DFT-PBEsol predicts that K₅CuSb₂ in R3̄m has a lowest optical-branch frequency at the BZ center (negative for an imaginary mode) of 36.90 cm^-1, an orientation-averaged phonon thermal conductivity at 300 K of 0.447 W/m·K, a 300 K lattice thermal conductivity (LTC) transverse to the c axis of 0.441 W/m·K, a c-axis lattice thermal conductivity at 300 K of 0.460 W/m·K and an isotopically pure lattice thermal conductivity κ_pure at 300 K, averaged over x, y and z of 0.448 W/m·K.